DFT results

Cs3Au2Cl3IBr [No. 119] by PET-MAD-S 1.6 (machine-learned potential) => lowest optical phonon at the zone centre (negative if imaginary) -47.47 cm⁻¹
Li6UO6 [No. 166], +2% uniaxial strain along [1-100] by DFT (r2SCAN) => lowest optical phonon at the zone centre (negative if imaginary) 52.85 cm⁻¹, mean electronic relative permittivity 3.036, long-wavelength refractive index (mean over directions) 1.742